O monovacancy close to the am-Al2O3/beta-Ga2O3(-201) heterointerface, 0.8 Å into the β-Ga2O3 from interface 2, at a site bonded to 3 Ga
functional: HISS
remark: one site in one model; a metastable level in HSE06; includes a wider rearrangement of the stack; the same calculation in HSE06 missed its lab check
E(+2/+1) − EV(β-Ga2O3): 4.44 eV